DFT results

[harmonic transition-state theory on RPBE//rev-vdW-DF2] Al(CH3)Cl(ads) → AlCl(ads) + CH3(ads) on Mo(321): log10(kf/s⁻¹) at 200 °C = 10.4, log10(kf/s⁻¹) at 300 °C = 10.8, log10(kf/s⁻¹) at 400 °C = 11.0, log10 of the backward rate constant in site⁻¹ s⁻¹ at 300 °C and unit coverages = 4.0